DFT results

Formula & Space group & Case & Theory & Remark & Result \\
\hline
KAgHgS$_2$ & C2/m, #12 & - & DFT (r2SCAN) & doubtful & hole effective mass m$_h$* harmonically averaged over directions 0.336 m₀ \\
CuAgSbO$_3$ & Pc, #7 & at p = 10 GPa & hybrid DFT (HSE06) & - & cell length a 5.985 angstrom; b lattice parameter 5.564 angstrom; cell parameter along the c axis 10.21 angstrom; theoretical density 7.731 g/cm^3; average nearest-neighbour interatomic distance 1.976 angstrom; shortest center-to-vertex distance in the Sb coordination polyhedron 1.909 angstrom \\